DFT results

| formula | symmetry | system | theory | result |
|---|---|---|---|---|
| cubic TiCrCo4 | F-43m, #216 | - | PBE | N(E) within ~0.4 eV of EF 1.489 states/eV per atom; degree of spin polarisation around EF -10.36 %; highest spin magnetic moment among all atomic sites 2.603 μ_B |
| rhombohedral magnesium silicon arsenide | R-3m, #166 | neutral interstitial Li atom (Li(i)), 52-atom simulation cell | vdW-DF-C09 | N(E) within ~0.4 eV of EF 0.346 states/eV per atom |